First-principles data

Ag substituting for Si at the (110) twin boundary in MnP-type NiSi, 1.47 solute atoms per nm² / DFT (r2SCAN) / minimum Ag-Si distance: 2.48 Å / minimum Ag-Ni distance: 2.51 Å / Bader partial charge on the Ag solute: -0.14 e / solute-induced expansion normal to the boundary (relative to the clean boundary): 0.02 Å